| compound | space group | case | theory | remark | result |
|---|---|---|---|---|---|
| zinc oxide ZnO | - | Se<sub>O</sub> center | r2SCAN | - | number of unpaired electrons per defect of charge +2 0.0; number of unpaired electrons per defect of charge +1 1; number of unpaired electrons per defect of charge 0 0.0 |
| gallium arsenide GaAs | - | Zr<sub>Ga</sub> center | r2SCAN | - | number of unpaired electrons per defect of charge +1 0.0; number of unpaired electrons per defect of charge 0 1; local magnetic moment on the Zr atom in charge state 0, within its PAW sphere 0.56 μ_B |
| α-Al<sub>2</sub>O<sub>3</sub> | R-3c, No. 167 | As<sub>O</sub> center | r2SCAN | - | number of unpaired electrons per defect of charge +5 0.0; number of unpaired electrons per defect of charge +3 0.0; number of unpaired electrons per defect of charge +1 0.0; number of unpaired electrons per defect of charge 0 1; number of unpaired electrons per defect of charge -1 0.0; local magnetic moment on the As atom in charge state 0, within its PAW sphere 0.39 μ_B |
| C | Fd-3m | interstitial F | r2SCAN | the spin is unsure; a lower state may be missing | number of unpaired electrons per defect of charge +1 0.0; number of unpaired electrons per defect of charge 0 1; number of unpaired electrons per defect of charge -1 0.0; local magnetic moment on the F atom in charge state 0, within its PAW sphere 0.04 μ_B |
| yttrium aluminum nitride YAl<sub>3</sub>N<sub>4</sub> | Cm, No. 8 | Fe<sub>Al</sub> center, chemically ordered alloy, 2a site, 4 N neighbors, mean bond length 1.96 Å | r2SCAN | - | number of unpaired electrons per defect of charge +3 2; number of unpaired electrons per defect of charge +2 3; number of unpaired electrons per defect of charge +1 4; number of unpaired electrons per defect of charge 0 5; number of unpaired electrons per defect of charge -1 4; local magnetic moment on the Fe atom in charge state +3, within its PAW sphere 1.45 μ_B |
| monoclinic ZrO2 | P21/c | interstitial Fe | r2SCAN | a lower state may be missing | number of unpaired electrons per defect of charge +4 4; number of unpaired electrons per defect of charge +3 3; number of unpaired electrons per defect of charge 0 2; number of unpaired electrons per defect of charge -1 1; number of unpaired electrons per defect of charge -2 0.0; local magnetic moment on the Fe atom in charge state +4, within its PAW sphere 3.12 μ_B |
| zinc blende BN | - | Mg<sub>i</sub> center | r2SCAN | a lower state may be missing | number of unpaired electrons per defect of charge +2 0.0; number of unpaired electrons per defect of charge +1 1; number of unpaired electrons per defect of charge 0 0.0; local magnetic moment on the Mg atom in charge state +1, within its PAW sphere 0.02 μ_B |
| zinc indium gallium oxide ZnInGaO<sub>4</sub> | R3m, No. 160 | Se<sub>O</sub> center, site 3a, local environment Ga: 1, Zn: 3, mean bond length at the site 1.98 Å | r2SCAN | a lower state may be missing | number of unpaired electrons per defect of charge +6 0.0; number of unpaired electrons per defect of charge +2 0.0; number of unpaired electrons per defect of charge +1 1; number of unpaired electrons per defect of charge 0 0.0; local magnetic moment on the Se atom in charge state +1, within its PAW sphere 0.34 μ_B |
| CaF2 | Fm-3m | Cl on F's site | r2SCAN | - | number of unpaired electrons per defect of charge +4 0.0; number of unpaired electrons per defect of charge +2 0.0; number of unpaired electrons per defect of charge +1 1; number of unpaired electrons per defect of charge 0 0.0; local magnetic moment on the Cl atom in charge state +1, within its PAW sphere 0.50 μ_B |
| 3C-SiC | F-43m, No. 216 | K<sub>C</sub> center | r2SCAN | the spin is unsure | number of unpaired electrons per defect of charge +4 1; number of unpaired electrons per defect of charge +3 0.0; number of unpaired electrons per defect of charge +2 1; number of unpaired electrons per defect of charge 0 1; local magnetic moment on the K atom in charge state +4, within its PAW sphere 0.03 μ_B; local magnetic moment on the K atom in charge state +2, within its PAW sphere 0.02 μ_B |
| polar orthorhombic HfO<sub>2</sub> | Pca2<sub>1</sub>, No. 29 | Na<sub>Hf</sub> center | r2SCAN | - | number of unpaired electrons per defect of charge -1 0.0; number of unpaired electrons per defect of charge -2 1; number of unpaired electrons per defect of charge -3 0.0 |
| Si<sub>2</sub>ON<sub>2</sub> | Cmc2<sub>1</sub>, No. 36 | As<sub>Si</sub> center | r2SCAN | - | number of unpaired electrons per defect of charge +1 0.0; number of unpaired electrons per defect of charge -1 0.0; number of unpaired electrons per defect of charge -3 0.0; number of unpaired electrons per defect of charge -4 1; local magnetic moment on the As atom in charge state -4, within its PAW sphere 0.39 μ_B |
| rhombohedral BaTiO<sub>3</sub> | R3m, No. 160 | Cu<sub>Ba</sub> center | r2SCAN | the spin is unsure | number of unpaired electrons per defect of charge +1 0.0; number of unpaired electrons per defect of charge 0 1; number of unpaired electrons per defect of charge -1 0.0; local magnetic moment on the Cu atom in charge state 0, within its PAW sphere 0.59 μ_B |
| hexagonal GeO<sub>2</sub> | - | Zr<sub>Ge</sub> center | r2SCAN | - | number of unpaired electrons per defect of charge +2 0.0; number of unpaired electrons per defect of charge +1 1; number of unpaired electrons per defect of charge 0 0.0 |
| CuAu-ordered GaAlAs<sub>2</sub> | P-4m2, No. 115 | Rh<sub>Ga</sub> center, atomically ordered alloy | r2SCAN | the spin is unsure | number of unpaired electrons per defect of charge +2 0.0; number of unpaired electrons per defect of charge +1 1; number of unpaired electrons per defect of charge -2 2; local magnetic moment on the Rh atom in charge state +1, within its PAW sphere 0.44 μ_B; local magnetic moment on the Rh atom in charge state -2, within its PAW sphere 1.05 μ_B |
| aluminum arsenide AlAs | - | Pb<sub>Al</sub> center | r2SCAN | - | number of unpaired electrons per defect of charge +1 0.0; number of unpaired electrons per defect of charge 0 1 |
| indium arsenide InAs | - | C<sub>i</sub> center | r²SCAN+rVV10 | a lower state may be missing; the spin is unsure | number of unpaired electrons per defect of charge +1 1; local magnetic moment on the C atom in charge state +1, within its PAW sphere 0.38 μ_B |
| ordered PbZr0.5Ti0.5O3 | R3m | Ce at the Pb position, site 3a, first coordination shell 9 × O, average site–O distance 2.77 Å | r2SCAN | - | number of unpaired electrons per defect of charge +2 0.0; number of unpaired electrons per defect of charge +1 1; local magnetic moment on the Ce atom in charge state +1, within its PAW sphere 0.96 μ_B |
| scandium aluminum nitride ScAl<sub>7</sub>N<sub>8</sub> | Cm, No. 8 | Fe<sub>Sc</sub> center, atomically ordered alloy | r2SCAN | - | number of unpaired electrons per defect of charge +3 2; number of unpaired electrons per defect of charge +1 4; number of unpaired electrons per defect of charge 0 5; number of unpaired electrons per defect of charge -1 4; local magnetic moment on the Fe atom in charge state +3, within its PAW sphere 1.69 μ_B; local magnetic moment on the Fe atom in charge state +1, within its PAW sphere 3.30 μ_B |
| copper oxide Cu<sub>2</sub>O | Pn-3m, No. 224 | H<sub>O</sub> center | r2SCAN | - | number of unpaired electrons per defect of charge +1 0.0; number of unpaired electrons per defect of charge 0 1; number of unpaired electrons per defect of charge -1 0.0; local magnetic moment on the H atom in charge state 0, within its PAW sphere 0.05 μ_B |
| GeSi3 | P-4m2 | Re on Ge's site, an ordered alloy | r2SCAN | the spin is unsure | number of unpaired electrons per defect of charge 0 1; number of unpaired electrons per defect of charge -1 0.0; local magnetic moment on the Re atom in charge state 0, within its PAW sphere 0.80 μ_B |
| hafnium zirconium oxide HfZrO<sub>4</sub> | Cmmm, No. 65 | Mg<sub>Zr</sub> center | r2SCAN | - | number of unpaired electrons per defect of charge +1 1; number of unpaired electrons per defect of charge 0 0.0; number of unpaired electrons per defect of charge -1 1; number of unpaired electrons per defect of charge -2 0.0 |
| Si | - | Cu<sub>Si</sub> center | r2SCAN | the spin is unsure | number of unpaired electrons per defect of charge 0 1; number of unpaired electrons per defect of charge -1 0.0; number of unpaired electrons per defect of charge -2 1; local magnetic moment on the Cu atom in charge state 0, within its PAW sphere 0.15 μ_B; local magnetic moment on the Cu atom in charge state -2, within its PAW sphere 0.14 μ_B |
| alpha-quartz SiO<sub>2</sub> | P3<sub>2</sub>21, No. 154 | Ba<sub>Si</sub> center | r2SCAN | the spin is unsure; a lower state may be missing | number of unpaired electrons per defect of charge -2 0.0 |
| α-TeO<sub>2</sub> | - | Na<sub>Te</sub> center | r2SCAN | - | number of unpaired electrons per defect of charge -2 1; number of unpaired electrons per defect of charge -3 0.0 |
| rutile (TiO<sub>2</sub>) | - | Li<sub>i</sub> center | r2SCAN | a lower state may be missing | number of unpaired electrons per defect of charge +1 0.0; number of unpaired electrons per defect of charge 0 1 |
| indium phosphide InP | - | Sn<sub>P</sub> center | r²SCAN+rVV10 | the spin is unsure | number of unpaired electrons per defect of charge 0 1; number of unpaired electrons per defect of charge -1 0.0 |
| FeSi-type RuSi | P2<sub>1</sub>3, No. 198 | Cl<sub>Si</sub> center | r2SCAN | - | number of unpaired electrons per defect of charge +1 0.0; number of unpaired electrons per defect of charge 0 1; local magnetic moment on the Cl atom in charge state 0, within its PAW sphere 0.01 μ_B |
| 2H-MoS<sub>2</sub> | - | Bi<sub>S</sub> center | r²SCAN+rVV10 | - | number of unpaired electrons per defect of charge 0 1; number of unpaired electrons per defect of charge -1 0.0; local magnetic moment on the Bi atom in charge state 0, within its PAW sphere 0.17 μ_B |
| tungstenite (WS<sub>2</sub>) | P6<sub>3</sub>/mmc, No. 194 | F<sub>S</sub> center | r²SCAN+rVV10 | - | number of unpaired electrons per defect of charge +1 0.0; number of unpaired electrons per defect of charge 0 1; number of unpaired electrons per defect of charge -1 0.0; local magnetic moment on the F atom in charge state 0, within its PAW sphere 0.05 μ_B |
| beta-Ga2O3 | C2/m | Ta on Ga's site, on the 4i site with 6 O neighbours at a mean 2.00 Å | r2SCAN | a lower state may be missing; the spin is unsure | number of unpaired electrons per defect of charge +2 0.0; number of unpaired electrons per defect of charge +1 1 |
| α-GeSe | - | C<sub>i</sub> center | r²SCAN+rVV10 | the spin is unsure; a lower state may be missing | number of unpaired electrons per defect of charge +2 0.0; number of unpaired electrons per defect of charge +1 1; number of unpaired electrons per defect of charge 0 0.0; number of unpaired electrons per defect of charge -1 1; number of unpaired electrons per defect of charge -2 0.0; local magnetic moment on the C atom in charge state +1, within its PAW sphere 0.13 μ_B |